DFT results

Calculations on the (100) surface plane of AgRhMg₆ in I4/mmm, no. 139 (film thickness 9.1 Å) with sX-LDA yield a density of states within about 0.2 eV of the Fermi level of 0.349 states/eV per atom.
With PET-OMat-S (machine-learned potential), we obtain for Ni9GeSb2 in P4/mmm an elastic constant C44 of 82.79 GPa and a Poisson's ratio (Hill average) of 0.320.
With rev-vdW-DF2, we obtain for a 2D sheet of BiSc₂SbTe₆ in Pm, no. 6 (1 layer thick) (remark: doubtful) an ionization energy of 5.93 eV.
Calculations on Sn5Ge6C in Cm with optB88-vdW yield a density of states within about 0.4 eV of the Fermi level of 0.134 states/eV per atom.
With BEEF-vdW, we obtain for the neutral Ga vacancy (V_Ga) in Ga₂CoMn in P4/mmm, no. 123 (32-atom cell, μi = μi(pure element)) (remark: doubtful: it includes the strain energy of another functional's geometry) a formation energy of 1.67 eV.
With PET-OMat-S (machine-learned potential), we obtain for AlZnTi₃ in Cmcm, no. 63 a bulk modulus of 106 GPa.
With AM05, we obtain for a neutral In-on-Ga antisite defect (In_Ga) (site 2 of 2) in Al₂Ga₂In₃P₇ in R3m, no. 160 (42-atom cell, μi = μi(pure element)) (remark: doubtful: it includes the strain energy of another functional's geometry) a formation energy of 0.27 eV.
Calculations on WTa₃C₃ in R3m, no. 160 with vdW-DF-C09 yield a density of states within about 0.2 eV of the Fermi level of 0.454 states/eV per atom.
Calculations on Co₃Si in I4/mmm, no. 139 with r²SCAN yield a longitudinal speed of sound in a polycrystal of 6.759 km/s, a transverse speed of sound in a polycrystal of 3.605 km/s and an elastic Debye temperature of 545.2 K.
Calculations on Ta₂Hf₂TeS₃Se₄ in Cm, no. 8 with DFT-LDA (remark: doubtful: it includes the strain energy of another functional's geometry) yield an energy of mixing from HfTaS2Se2 and HfTaTe2Se2 in the P2/m structure of 5.736 meV/atom.
With HSE, we obtain for beta-MgMoO4 in C2/m a formation energy of -2.32 eV/atom. As measured, it has a formation enthalpy of -341.2 kcal/mol (298 K, EMF).
Calculations on Pb substituting for Ge in CaB2GeO6 in R-3 (1 in 4) with DD-r2SCANH yield a calculated widest gap near the Fermi level of 6.626 eV and a calculated gap between filled and empty levels of 6.626 eV.
Calculations on Zn₇Ag₅La in C2, no. 5 with r²SCAN (remark: without LO-TO splitting) yield a highest zone-center phonon frequency of 227 cm-1.
With r2SCAN+SOC, we obtain for the neutral Ag vacancy (V_Ag) in Zn₅Ag₂Ru in Fmmm, no. 69 (supercell size: 32 atoms) a density of states within about 0.4 eV of the Fermi level of 0.332 states/eV per atom.
With r²SCAN, we obtain for NiHf₂GeSi in C2/m, no. 12 a shortest distance between two atoms of 2.254 Å.
Calculations on substitutional Ni on the Au site (Ni_Au) in CuAuYMg in F4̄3m, no. 216 (substitution level 1/8) with HSE yield a substitution energy of 1.20 eV.